compound & symmetry & system & method & remark & result \\
\hline
hexagonal La$_{2}$O$_{3}$ & P$\bar{3}$m1 & Ge$_{\mathrm{La}}$ & r²SCAN & - & (+/−) level relative to the valence band maximum 2.64 eV; (−/3−) level relative to the valence band maximum 3.80 eV \\
24R-CSi & R3m & V$_{\mathrm{C}}$, position 3a, x/a = 0, y/b = 0, z/c = 0.24 & r2SCAN with HSE06 band edges & - & (2+/+) level relative to the valence band maximum 1.49 eV; (2+/+) level's depth below the conduction band minimum 1.12 eV; (+/0) level relative to the valence band maximum 1.80 eV; (+/0) level's depth below the conduction band minimum 0.81 eV \\
BeCd$_{2}$O$_{3}$ & Cmc2$_{1}$ & H$_{\mathrm{i}}$ & r2SCAN with HSE06 band edges & - & (+/0) level relative to the valence band maximum 2.12 eV; (+/0) level's depth below the conduction band minimum 0.03 eV \\
Mg$_{2}$P$_{2}$Se$_{6}$ & R$\bar{3}$ & Cl$_{\mathrm{Se}}$ & DD-RSH-CAM & - & (+/0) level relative to the valence band maximum 1.44 eV; (+/0) level's depth below the conduction band minimum 1.99 eV; (0/−) level relative to the valence band maximum 1.54 eV; (0/−) level's depth below the conduction band minimum 1.90 eV \\
Bi$_{2}$O$_{13}$P$_{4}$ & C2/c & Sn$_{\mathrm{Bi}}$ & r2SCAN with HSE06 band edges & further charges may be stable & (+/−) level relative to the valence band maximum 2.75 eV; (+/−) level's depth below the conduction band minimum 3.58 eV \\
BeSe$_{2}$Zn & I$\bar{4}$2d & Zn$_{\mathrm{Se}}$ & DD-RSH-CAM & - & (−/2−) level relative to the valence band maximum 3.69 eV; (−/2−) level's depth below the conduction band minimum 0.35 eV \\
B4 OZn & - & H$_{\mathrm{i}}$–Al$_{\mathrm{Zn}}$ pair & r²SCAN & at or just beyond a band edge in HSE06 & (2+/0) level relative to the valence band maximum 1.68 eV \\
BeTe$_{4}$Zn$_{3}$ & I$\bar{4}$2m & N$_{\mathrm{Te}}$ & HSE & - & (0/−) level relative to the valence band maximum 0.07 eV; (0/−) level's depth below the conduction band minimum 2.71 eV \\
BaAu2SnS4 & C2221 & interstitial H & HSE & further charges may be stable & (+/−) level relative to the valence band maximum 1.05 eV; (+/−) level's depth below the conduction band minimum 0.43 eV \\
AgGaMg$_{2}$S$_{4}$ & I$\bar{4}$2m & Sr$_{\mathrm{Ag}}$ & HSE & - & (+/0) level relative to the valence band maximum 3.20 eV; (+/0) level's depth below the conduction band minimum 0.06 eV \\
O$_{6}$SbScTi & P$\bar{3}$1c & W$_{\mathrm{Sb}}$ & HSE & - & (+/0) level relative to the valence band maximum 3.47 eV; (+/0) level's depth below the conduction band minimum 0.96 eV; (0/−) level relative to the valence band maximum 3.69 eV; (0/−) level's depth below the conduction band minimum 0.74 eV \\
2H-MoS$_{2}$ & - & N$_{\mathrm{S}}$–Cl$_{\mathrm{S}}$ pair & HSE & - & (0/−) level relative to the valence band maximum 1.32 eV; (0/−) level's depth below the conduction band minimum 0.12 eV \\
3C-GaP & - & O$_{\mathrm{P}}$–O$_{\mathrm{P}}$ pair & r²SCAN & the host may rearrange around O_P–O_P(0) & (2+/0) level relative to the valence band maximum 0.34 eV; (0/2−) level relative to the valence band maximum 1.79 eV \\
O$_{7}$STe$_{2}$ & Pmn2$_{1}$ & C$_{\mathrm{O}}$, position 2a, x/a = 0, y/b = 0.36, z/c = 0.78 & r2SCAN+rVV10 with HSE06 band edges & The perfect crystal gains by a distortion that a defect or a carrier set off in another calculation, so it is probably unstable at 0 K, and these numbers are for the undistorted form & (2+/+) level relative to the valence band maximum 2.04 eV; (2+/+) level's depth below the conduction band minimum 2.41 eV; (+/0) level relative to the valence band maximum 2.11 eV; (+/0) level's depth below the conduction band minimum 2.34 eV; (0/−) level relative to the valence band maximum 2.18 eV; (0/−) level's depth below the conduction band minimum 2.27 eV \\
AsFHg$_{2}$O$_{4}$ & C2/c & La$_{\mathrm{Hg}}$, at (0.05, 0.25, 0.49), Wyckoff 8f & r2SCAN with HSE06 band edges & - & (+/0) level relative to the valence band maximum 2.18 eV; (+/0) level's depth below the conduction band minimum 0.03 eV \\
β-Mg$_{2}$O$_{7}$P$_{2}$ & C2/m & V$_{\mathrm{O}}$, Wyckoff 2c, x = 0, y = 0, z = 0.5 & HSE & further charges may be stable & (2+/0) level relative to the valence band maximum 2.87 eV; (2+/0) level's depth below the conduction band minimum 4.63 eV \\